Formula  Space group  System  Theory  Volume [Å^3/atom]
In4PAs2Sb  Pmm2  -2.4% biaxial strain in the (001) plane  LDA  27.7
RbCuMnN2  P-4m2  at 6 GPa  PET-OMat-S (machine-learned potential)  15.2